DFT results

Task: estimate the r2SCAN+rVV10 result for bulk polar (Pca21) Hf0.5Zr0.5O2 (ordered alloy, at -1% biaxial strain in its (111) plane) (remark: not checked against measurements).
Answer: edge a of its 12-atom cell 5.221 Å, edge b of its 12-atom cell 5.017 Å and edge c of its 12-atom cell 5.041 Å

Q: What does r²SCAN give for an O_N-O_N pair in β-silicon nitride (space group P63/m) (charge 0, C1 symmetry, atom: the defect's O with the shorter distance to its nearest Si, with 2 Si as neighbours) (remark: the structure may be metastable in r2SCAN)?
A: The single-atom (Einstein) wavenumber (stiffest axis, with all other atoms held) is 1023 cm-1, the single-atom (Einstein) wavenumber (middle axis, with all other atoms held) is 420 cm-1 and the single-atom (Einstein) wavenumber (softest axis, with all other atoms held) is 351 cm-1.

Task: estimate the r²SCAN result for H_i in a-In-Ga-Zn-O (In:Ga:Zn = 4:2:3) (168-atom model no. 4, E_F = E_CBM, chemical potential from ½H2) (remark: a learned potential made the glass; not checked against measurements).
Answer: formation energy at the most stable site (charge +1) -1.60 eV and formation energy at the most stable site (charge -1, counting only the hydride at -1) 0.74 eV

Task: estimate the r2SCAN+rVV10 result for polar orthorhombic (Pca21) Hf0.75Zr0.25O2 with uncompensated vacancies on 3.12% of the O sites (stress-free, one quasi-random Hf24Zr8O62 cell, uniform polarization reversal with oxygen crossing the cation planes, through Pbcm).
Answer: volume per cation site (at the transition state) 32.09 Å³ and calculated band gap (at the transition state) 2.14 eV

Q: What does rev-vdW-DF2 give for solid Ga(acac)(Me)2 (hypothetical molecular crystal isostructural with its indium counterpart, space group P-1, 2 formula units per primitive cell)?
A: The density is 1.517 g/cm³ and the lowest optical phonon wavenumber at Γ is 43 cm-1.

Task: estimate the r²SCAN result for gold on a molybdenum site at a coherent twin boundary (CTB) on (112) in molybdenum (space group Im-3m) (remark: not checked against measurements).
Answer: segregation energy (on the site nearest the fault plane, negative if bound) -0.490 eV and segregation energy (on the lowest site near the fault, negative if bound) -0.548 eV

Q: What does r²SCAN give for H-free amorphous silicon oxycarbide (9% C) with one extra Li atom (q = +1 e, averaged over the simulation cells) (remark: the glass is a bond-switching model)?
A: The Bader charge of Li (at the start of migration) is 0.92 e, the net spin moment (at the start of migration) is 0 μB, the distance from Li to its nearest atom (at the start of migration) is 1.93 Å and the strain energy of the glass (at the start of migration) is 0.55 eV.

Task: estimate the transition-state theory on optB88-vdW//r2SCAN+rVV10 (no better than guessing on published processes) result for the initial uptake of tetrakis(ethylmethylamido)hafnium with no inhibitor on wurtzite CoO(0001) with 5.7 bridging OH per nm² (a model of cobalt's native oxide) versus amorphous SiO2 with 4.1 OH per nm² (under 10 Pa of precursor) (remark: r2SCAN+rVV10 missed its lab check on sticking probabilities; first steps on ideal surfaces, not a film's selectivity; one patch of a glass that a learned potential made; the slab has a lower form; this approach missed its lab check on selectivity; this method nearly closes the oxide's gap; uptake on SiO2 may be too high).
Answer: log10 of the uptake rate on oxidised Co over that on SiO2 (150 °C) 0.0, log10 of the uptake rate on oxidised Co over that on SiO2 (250 °C) 0.0 and log10 of the uptake rate on oxidised Co over that on SiO2 (350 °C) 0.0

Q: What does RPBE give for Ir self-diffusion along the symmetric Σ5 [001] tilt boundary with (310) boundary plane in fcc Ir (remark: the same calculation in r2SCAN missed its lab check)?
A: The formation energy of the Ir vacancy is 1.27 eV and the formation energy of the Ir self-interstitial is 1.54 eV.

Q: What does HSE06 on r2SCAN geometries give for an O atom (bonded to 2 In and 1 Zn; 3.49 Å from the defect) at an O vacancy holding one H (charge -1; as H on metal; the missing O was bonded to 1 In and 3 Zn; nearest metals In at 1.6 Å, In at 1.8 Å, Zn at 2.0 Å, Zn at 3.6 Å and In at 3.9 Å) in a-InGaZnO4 (cooling rate 270 K/ps) (remark: such values missed their lab check; a learned potential made the glass; metals trap two of the electrons, and in HSE06 such forms are almost never as stable as charge +1; includes a lasting rearrangement of the glass)?
A: The quadrupole coupling C_Q of ¹⁷O is 5.68 MHz.

Q: What does DD-RSH-CAM give for Mo on Al's site in YAG (Y3Al5O12) (space group Ia-3d) (on the 16a site with 6 O neighbours at a mean 1.92 Å) (remark: this charge state isn't settled)?
A: The distance from the Mo atom to its nearest neighbour, O (charge 0) is 2.08 Å, the displacement of the Mo atom from the lattice site (charge 0) is 0.00 Å, the distance from the Mo atom to its nearest neighbour, O (charge -1) is 2.09 Å, the displacement of the Mo atom from the lattice site (charge -1) is 0.07 Å, the distance from the Mo atom to its nearest neighbour, O (charge -2) is 2.13 Å and the displacement of the Mo atom from the lattice site (charge -2) is 0.24 Å.

Q: What does r²SCAN give for an excess carbon atom in a-Ti42Si8N50 (in one cell, at the highest saddle of the easiest endless path, with nearby atoms N 1.33, Ti 2.09, Ti 2.15, Ti 2.22 Å away, without zero-point energy) (remark: not checked against measurements; for H in metallic glasses such barriers are mostly above the measured ones; a learned potential made the glass)?
A: The activation energy of permeation (per atom, from diamond) is 2.94 eV.

Q: What does HSE06 give for Li on Si's site in 4H-SiC (space group P63mc) (on the 2a site with 4 C neighbours at a mean 1.88 Å) (remark: a charge may not be stable)?
A: The emission width at 300 K (electron capture at charge -1) is 0.38 eV.

Q: What does HSE06 give for diffusion of Ga-site Si via Ga vacancies in monoclinic gallia (path: the lowest for long-range travel within one plane, charge -2) (remark: depends on the cell's size; a rival form or path lies close; not checked against measurements)?
A: The lowest principal value of the saddle's elastic dipole less the ground state's orientation average (positive if it expands the crystal) is -1.0 eV, the middle principal value of the saddle's elastic dipole less the ground state's orientation average (positive if it expands the crystal) is 2.4 eV and the highest principal value of the saddle's elastic dipole less the ground state's orientation average (positive if it expands the crystal) is 12.7 eV.

Task: estimate the GGA-PBEsol result for hexagonal NiMg2 (at the r2SCAN equilibrium geometry).
Answer: mean Fermi velocity 5.02 ×10⁵ m/s

Q: What does rev-vdW-DF2 on r2SCAN+rVV10 geometries give for one molecule of N2 on freestanding holey graphene with one carbon hexagon removed and the 6 C atoms bordering the hole exchanged for N (remark: r2SCAN+rVV10 missed its lab check on the few such cases measured)?
A: The adsorption energy (in its physisorption well on the way in, negative if bound) is -0.170 eV and the adsorption energy (in its physisorption well on the way out, negative if bound) is -0.085 eV.

Task: estimate the scalar-relativistic r2SCAN result for the isolated neutral Cd–W diatomic system (lowest-energy state found, ratio of the interatomic potential to the unscreened nuclear repulsion) (remark: not checked against measurements).
Answer: screening function (0.4 Å apart) 0.0620, screening function (0.45 Å apart) 0.0481, screening function (0.5 Å apart) 0.0379, screening function (0.6 Å apart) 0.0246, screening function (0.7 Å apart) 0.0165 and screening function (0.8 Å apart) 0.0110

Task: estimate the PBE0-D3(BJ)//ωB97X-D3(BJ) result for gaseous WO(NMe2)⁻ (triplet, anion of: (dimethylamido)oxotungsten) (remark: the singlet is spin-contaminated, so the true gap is probably about twice this; a ground state's spin is unsure).
Answer: electronic energy of the singlet relative to the triplet 0.25 eV

Q: What does DD-PBE0 on HSE06 geometries give for a N_Si-Au_Si pair in silicon (charge +1, spin 1/2, about C1 symmetry, nucleus: N with 3 Si at 1.85 to 1.86 Å, part of the defect, 4.39 Å from the atom with the most spin)?
A: The isotropic ¹⁴N hyperfine coupling a is 0.08 MHz, the axial ¹⁴N hyperfine coupling b (A∥ = a + 2b) is 0.37 MHz, the quadrupole coupling eQVzz/h of ¹⁴N is -2.90 MHz and the net spin on the atom (in its Voronoi cell) is 0.007 electrons.

Q: What does ωB97X-D3(BJ) give for gaseous ReCl (name: rhenium monochloride) (remark: a ground state's spin is unsure)?
A: The Re-Cl distance is 2.198 Å.

Q: What does r2SCAN + Boltzmann transport give for hcp Ru(0001) roughened by 0.25 monolayer of its own atoms on random lattice sites (configurational average (2 samples), supercell area A = 101 Å²) (remark: this method missed its lab check)?
A: The diffuseness 1 - p of electron scattering (share of drift momentum lost, 0 if specular) is 0.705 and the added resistivity times thickness per surface of a thick film is 5.05 μΩ cm nm.

Q: What does r2SCAN+rVV10 give for a surface O atom (bonded to H and Si, and to Al of the adsorbate; level with the adsorbate-free surface's top heavy atom) beside intact adsorbed AlMe on α-cristobalite SiO2(101) surface with 4.9 single silanol groups per nm² (areal coverage of 0.61 per square nanometer)?
A: The bond length O-H is 0.97 Å, the bond length O-Si is 1.66 Å and the bond length O-Al (to the adsorbate) is 2.23 Å.

Q: What does ωB97M-V without VV10//ωB97X-D3(BJ) give for gaseous SnH2(NH2) (name: amidodihydridotin) (remark: not checked against measurements)?
A: The mean static electronic polarizability is 8.50 Å³.

Task: estimate the ωB97M-V/SMD//B3LYP-D4 result for Si–N bond cleavage in Si(CH3)(NH2)2-NHSiH3 (a cluster model of SiCN) by F⁻ in aqueous solution (with 3 extra explicit water molecules and 1 M etchant, via an associative route) (remark: this method missed its lab check; in ωB97M-V/SMD it lies below a neighboring minimum, so is no barrier from that side).
Answer: Gibbs energy of the third transition state relative to the separated reactants (Si-N breaks, 25 °C) 73.5 kJ/mol